BIn2P3 in I-4m2, #119, (100) surface plane, film 3.7 angstroms in thickness
functional: sX-LDA
remark: doubtful: it includes the strain energy of another functional's geometry
surface energy: 0.57 J/m²

β-tungsten, (110) surface plane, film 15.1 angstroms in thickness
functional: DFT (r2SCAN)
surface energy: 3.87 J/m²
observed: W (Im-3m): mean surface energy = 2.8 J/m² (crystal-vapor)

AgCePb in P63mc, #186, (10-10) surface plane, film 4.2 angstroms in thickness
functional: SCAN+rVV10
remark: doubtful: it includes the strain energy of another functional's geometry
surface energy: 1.24 J/m²

BaF5IPb2 in P4/nmm, #129, (100) surface plane, film 9.0 angstroms in thickness
functional: PET-OMat-S+D3(BJ) (machine-learned potential)
surface energy: 0.59 J/m²

Au4Pd3 in Immm, #71, (010) surface plane, film 7.9 angstroms in thickness
functional: r²SCAN+SOC
remark: doubtful: it includes the strain energy of another functional's geometry
surface energy: 1.51 J/m²

Al5Ni2 in C2/c, #15, (001) surface plane, film 16.5 angstroms in thickness
functional: DFT (PBEsol)
surface energy: 1.81 J/m²

Ca2InPd in P4/mmm, #123, (110) surface plane, film 7.4 angstroms in thickness
functional: DFT (LDA)
remark: doubtful: it includes the strain energy of another functional's geometry
surface energy: 0.91 J/m²

Ca4Al2N in I41/amd, (110) surface, 6.8 Å film
functional: PET-OMAD-S (machine-learned potential)
surface energy: 0.84 J/m²

As5Ga6P in Cm, #8, (010) surface plane, film 6.0 angstroms in thickness
functional: PET-OMat-S+D3(BJ) (machine-learned potential)
surface energy: 0.84 J/m²

C2N2Nb3Zr in P4/mmm, #123, (110) surface plane, film 8.9 angstroms in thickness
functional: DFT (PBEsol)
surface energy: 1.57 J/m²

CdCl2OPb in P21/c, #14, (010) surface plane, film 18.1 angstroms in thickness
functional: BEEF-vdW
remark: doubtful: it includes the strain energy of another functional's geometry
surface energy: 0.20 J/m²

B4TaW2 in Immm, #71, (100) surface plane, film 7.7 angstroms in thickness
functional: hybrid DFT (HSE06)
remark: doubtful: it includes the strain energy of another functional's geometry
surface energy: 3.38 J/m²

Pt3Zn2 in R-3m, #166, (10-11) surface plane, film 9.7 angstroms in thickness
functional: DFT (LDA)
remark: doubtful: it includes the strain energy of another functional's geometry
surface energy: 2.36 J/m²

YAg2In in Fm-3m, (110) surface, 4.9 Å film
functional: DFT (PBEsol)
surface energy: 1.12 J/m²

AuCa2Pt in Amm2, #38, (010) surface plane, film 3.9 angstroms in thickness
functional: rev-vdW-DF2
remark: doubtful: it includes the strain energy of another functional's geometry
surface energy: 0.96 J/m²

GaO (gallium monoxide) in P41212, #92, (001) surface plane, film 9.0 angstroms in thickness
functional: DFT (PBEsol)
surface energy: 1.62 J/m²